DFT results

| Formula | System | Method | Remark | ⁶⁷Zn quadrupole coupling C_Q (eQV_zz/h) [MHz] |
|---|---|---|---|---|
| glassy InGaZnO4 | Zn atom (bonded to 5 O; 3.35 Å from the defect) at interstitial H (charge -1; as a hydroxyl; nearest metals Ga at 2.5 Å, Ga at 2.5 Å, Ga at 2.8 Å, Ga at 2.9 Å and In at 3.0 Å) | LAK on r2SCAN geometries | such values missed their lab check; a learned potential made the glass; metals trap two of the electrons, and in HSE06 such forms are almost never as stable as charge +1; includes a lasting rearrangement of the glass | -12.5 |